Computed values

DD-RSH-CAM with spin-orbit coupling gives Ag1 O3 Te1 (#11) a calculated excess of the least direct gap over the band gap by DD-RSH-CAM of 0.35 eV.
r2SCAN+rVV10 gives Ba1 O4 Ra1 (#11) a net magnetic moment of 0.00 μB/atom.